DFT results

Q: What does r2SCAN+U give for cobalt aluminate spinel (calculated at 300 K)?
A: The 3rd-order/2nd-order force ratio in percent for thermal displacements with classical statistics is 12, the percentage contribution of four-phonon processes to the scattering of heat-carrying phonons is 3 and the tunnelling contribution as a percentage of thermal conductivity is 3.

Q: What does r2SCAN+SOC give for electron carriers in Tl₂Au₂P₂Se₆ [C2/m] (remark: The undoped crystal's own electrons and holes change the coefficient by 10 μV/K or more up to 10¹⁸ per cm³ at 900 K, and the second set's often at heavier doping and lower temperature too. Those values hang on the gap, and on giving electrons and holes the same relaxation time. r2SCAN usually makes a gap too narrow. HSE06 gives these bands a gap of 1.55 eV)?
A: The S (600 K, doping 1e+18 cm⁻³) is -540 μV K⁻¹, the S (600 K, doping 1e+19 cm⁻³) is -346 μV K⁻¹, the S (600 K, doping 1e+20 cm⁻³) is -177 μV K⁻¹ and the S (600 K, doping 1e+21 cm⁻³) is -59 μV K⁻¹.

Q: What does HSE06+SOC give for valence-band holes in ordered Sc₂Se₂.₅S₀.₅ [C2/m]?
A: The S (600 K, doping 1e+18 cm⁻³) is 80 μV K⁻¹, the S (600 K, doping 1e+19 cm⁻³) is 347 μV K⁻¹, the S (600 K, doping 1e+20 cm⁻³) is 191 μV K⁻¹ and the S (600 K, doping 1e+21 cm⁻³) is 69 μV K⁻¹.

Q: What does r2SCAN+SOC give for valence-band holes in Li₄Sr₃Sb₄ [Immm] (remark: The undoped crystal's own electrons and holes change the coefficient by 10 μV/K or more up to 10²⁰ per cm³ at 300 K, up to 10²¹ at 600 K and up to 10²¹ at 900 K, and the second set's often at heavier doping and lower temperature too. Those values, of which some even have their sign reversed, hang on the overlap, and on giving electrons and holes the same relaxation time. r2SCAN can close a real gap. HSE06 gives these bands no gap)?
A: The S (900 K, doping 1e+18 cm⁻³) is -10 μV K⁻¹, the S (900 K, doping 1e+19 cm⁻³) is -9 μV K⁻¹, the S (900 K, doping 1e+20 cm⁻³) is -2 μV K⁻¹ and the S (900 K, doping 1e+21 cm⁻³) is 38 μV K⁻¹.

Task: estimate the r2SCAN+U result for LaCoSeO₆ [P312].
Answer: stiffness matrix element C11 294 GPa, stiffness matrix element C12 135 GPa, stiffness matrix element C13 105 GPa, stiffness matrix element C33 238 GPa, stiffness matrix element C44 63.6 GPa and stiffness matrix element C15 -30.7 GPa

Q: What does DFT (r2SCAN) give for davanite (K₂TiSi₆O₁₅)?
A: The ΔE_hull is 0.0 meV atom⁻¹, the cohesive energy is 6.20 eV/atom and the crystal density is 2.78 g cm⁻³.
Experiment gives it a density of 2.76 g/cm³ (davanite).

Task: estimate the DFT (r2SCAN) result for strontium sulfate (SrSO₄) [P2₁/c].
Answer: phonon contribution to the Helmholtz free energy (T = 50 K) 88 meV atom⁻¹, phonon contribution to the Helmholtz free energy (T = 100 K) 86 meV atom⁻¹, phonon contribution to the Helmholtz free energy (T = 200 K) 75 meV atom⁻¹, phonon contribution to the Helmholtz free energy (T = 298 K) 58 meV atom⁻¹, phonon contribution to the Helmholtz free energy (T = 600 K) -26 meV atom⁻¹ and phonon contribution to the Helmholtz free energy (T = 1000 K) -190 meV atom⁻¹

Task: estimate the DFT (r2SCAN) result for CrON [C2/m].
Answer: mean Cr on-site force constant 360 N/m, mean O on-site force constant 233 N/m and mean N on-site force constant 400 N/m